Simulation summary

Fe<sub>2</sub>Nb<sub>2</sub>O<sub>7</sub>(010) surface [C2/m, monoclinic], thickness t = 4.0 Å | r²SCAN | E<sub>vac</sub> − E<sub>VBM</sub> 5.07 eV
Pd3PtGe2 [C2/c] | BLYP | calculated E<sub>gap</sub> 0.00 eV
delta-AuSn | HSEsol | D(E) averaged from about 0.4 eV below to about 0.4 eV above E<sub>F</sub> 0.290 states/eV per atom
Pt<sub>4</sub>Ni<sub>3</sub>Ga [I4/mmm, tetragonal] | PBEsol+DMFT | maximum PM-phase persistent d-shell moment 0.375 Bohr magnetons | largest instantaneous d-shell moment m<sub>inst</sub> 1.061 Bohr magnetons | m*/m<sub>band</sub> 1.752